| formula | space group | method | result |
|---|---|---|---|
| PuPaRbO6 | Imma, no. 74 | r²SCAN | electric field gradient Vzz at Rb -1.14 ×10²¹ V/m²; quadrupole asymmetry parameter for rubidium 0.60; absolute value of eQV_zz/h at the rubidium nucleus 3.67 MHz; highest NQR transition frequency for Rb 1.94 MHz |
| τ-manganese aluminum | P4/mmm, no. 123 | r²SCAN | electric field gradient Vzz at Mn 5.13 ×10²¹ V/m²; quadrupole asymmetry parameter for manganese 0.00; absolute value of eQV_zz/h at the manganese nucleus 40.9 MHz; highest NQR transition frequency for Mn 12.3 MHz; electric field gradient Vzz at Al -0.78 ×10²¹ V/m²; quadrupole asymmetry parameter for aluminum 0.00 |
| C15 Fe2Yb | - | r²SCAN | electric field gradient Vzz at Fe -4.09 ×10²¹ V/m²; quadrupole asymmetry parameter for iron 0.07 |
| Bi4Au2Ni | R-3m, no. 166 | r2SCAN+rVV10 | electric field gradient Vzz at Ni -1.21 ×10²¹ V/m²; quadrupole asymmetry parameter for nickel 0.00; absolute value of eQV_zz/h at the nickel nucleus 4.73 MHz; highest NQR transition frequency for Ni 2.37 MHz |